DFT results

acac adsorbed on Ir(100), acac: acetylacetonate by rev-vdW-DF2 → shortest bond from adsorbate C to surface Ir 2.16 Å, shortest bond from adsorbate O to surface Ir 2.00 Å, longest C-C bond length within the adsorbate 1.51 Å, C-O bond length within the adsorbate 1.35 Å